crystal; case; functional; remark; BDE(0 K) [eV]
gas-phase dissociation Si(CH2Ph)(OMe)3 → Si(CH2Ph)(OMe)2 + OCH3; -; ωB97M-V//ωB97X-D3(BJ); not checked against measurements; 5.27
gas-phase dissociation WF5(SMe) → WF4(SMe) + F; -; PBE0-D3(BJ)//ωB97X-D3(BJ); not checked against measurements; 4.08
the gas-phase dissociation AlMe2(OH2) → AlMe2 + H2O; -; CCSD(T)//ωB97X-D3(BJ); not checked against measurements; 0.53
the gas-phase dissociation n-C3F7 → C2F4 + CF3; parent molecule: heptafluoropropyl radical; B2GP-PLYP-D3(BJ)//ωB97X-D3(BJ); not checked against measurements; 1.73
vapor-phase V(NH₂)₂ splitting into neutral V(NH₂) and NH₂ fragments; -; ωB97M-V//ωB97X-D3(BJ); not checked against measurements; 3.73
the gas-phase dissociation Rh(CO)(NO) → Rh(NO) + CO; -; r²SCAN-D4//ωB97X-D3(BJ); not checked against measurements; 2.37
gas-phase HfF₃Cl fragmenting into HfF₂Cl and atomic fluorine; -; ωB97M-V//ωB97X-D3(BJ); not checked against measurements; 6.91
gas-phase dissociation MgH(iPr) → Mg(iPr) + H; -; PBE0-D3(BJ)//ωB97X-D3(BJ); not checked against measurements; 2.67